Calculated properties

1. YCd2AsO6 (R3, no. 146): DFT (PBEsol) average volume per atom 12.0 Å^3/atom
2. Cu4P (I4/m, no. 87): SOGGA average volume per atom 11.4 Å^3/atom